First-principles data

In5PAs2Sb2(100) surface [#119], 4.4 Å film
functional: DFT-PBEsol
surface energy σ: 0.43 J/m²

PtSbSe(001) surface [#198], 12.7 Å film
functional: rev-vdW-DF2
electronic density of states near the Fermi level (within about 0.2 eV): 0.272 states/eV per atom

HfPdAgIn [#216], Zn_In defect, 1 in 8
functional: PET-OMAD-S (machine-learned potential)
substitution energy: 0.22 eV

Ga2BiSbO8 [#65]
functional: PBEsol+D3(BJ)
remark: doubtful: it includes the strain energy of another functional's geometry
formation enthalpy: -1.38 eV per atom